Calculated properties

At the PBEsol level, CaMgAg5 (I-4m2, #119) shows a phonon-limited resistivity at 300 K of 6.9 μΩ cm.
According to PBEsol, Ta2Te (P4/nmm, #129) has a phonon-limited resistivity at 300 K of 142.7 μΩ cm.
At the PBEsol level, NaTaWB6 (R3m, #160) shows a phonon-limited resistivity at 300 K of 14.6 μΩ cm.
According to PBEsol, ThGeS (I4/mmm, #139) has a phonon-limited resistivity at 300 K of 19.8 μΩ cm.